First-principles data

| Formula | Space group | Case | Functional | Result |
|---|---|---|---|---|
| orthorhombic AuCuPd4Sn2 | #47 | (001) biaxial strain, ε_∥ = -4.5%, ε_⊥ = 0 | HSE06 | density of states within about 0.2 eV of the Fermi energy 0.389 states/eV per atom; total energy per atom referenced to zero strain 79.62 meV atom⁻¹; average in-plane stress (tensile positive) -19.91 GPa |
| monoclinic InN8ScY6 | #10 | - | r²SCAN-L | median energy of optical transitions 4.689 eV |
| rhombohedral HgMgTe4Zn2 | #160 | - | PBEsol | E_form -0.42 eV atom⁻¹ |
| rhombohedral As4Ga7Sb3 | #160 | - | r²SCAN | ρ_calc 5.398 g/cm³; average nearest-neighbor distance 2.509 angstrom; length of lattice vector a 4.154 angstrom; c-axis lattice parameter 71.20 angstrom; average Sb-site bond length (4 nearest neighbors) 2.602 angstrom |